Computed values

Q: What does HSE06 ΔSCF on r²SCAN+rVV10 geometries give for a C atom (in C12H29N3Ta; bonded to N and 3 C) of the adsorbed product of the step O-H* + Ta(NtBu)(NEt2)3 → O-Ta(NtBu)(NEt2)2* + HNEt2 on amorphous HfO₂ surface at a coverage of 6.7 OH per nm² (surface coverage 0.84 nm⁻²) (remark: not checked against measurements; one small patch, and a learned potential made the glass; the product may have lower forms)?
A: The core-level C 1s binding-energy shift (relative to C bonded to N and 3 C in gaseous Ta(NtBu)(NEt2)3) is -0.74 eV.

Task: estimate the PBEsol ΔSCF on r²SCAN+rVV10 geometries result for a C atom (in a molecule with no bond to the surface; bonded to H and 2 C; one of 3 alike) of intact adsorbed pyridine on SiO₂(101) (α-cristobalite, single SiOH: 4.9 nm⁻²) (surface coverage 0.61 nm⁻²) (remark: not checked against measurements).
Answer: C 1s XPS binding-energy shift relative to C bonded to H and 2 C in pyridine vapour, averaged over 3 such atoms -0.05 eV

Q: What does HSE06 ΔSCF on r²SCAN geometries give for the carbon–nitrogen complex (C(Si)–N(C)) in 4H-silicon carbide [P6₃mc, #186] (4H polytype, charge -1, on the Si site with 4 C at 1.88 to 1.89 Å and the C site with 4 Si at 1.88 to 1.90 Å, atom: C with 3 C at 1.61 to 1.62 Å, part of the defect) (remark: such values missed their lab check)?
A: The C 1s BE shift referenced to the mean over C sites in the pristine host is 0.75 eV.

Task: estimate the r²SCAN ΔSCF on r²SCAN+rVV10 geometries result for a C atom (bonded to H and 2 C, and to Si of the surface; one of 2 alike) of intact adsorbed pyridine on bare β-Si3N4(0001) (coverage 0.67 per nm²) (remark: not checked against measurements; the surface is metastable, as it has a lower form).
Answer: core-level C 1s binding-energy shift (relative to C bonded to H and 2 C in gaseous pyridine, the lower in binding energy of 2 such) -1.13 eV, initial-state part of the C 1s shift (relative to C bonded to H and 2 C in gaseous pyridine, the lower in binding energy of 2 such) 0.36 eV and final-state (screening) part of the C 1s shift (relative to C bonded to H and 2 C in gaseous pyridine, the lower in binding energy of 2 such) -1.49 eV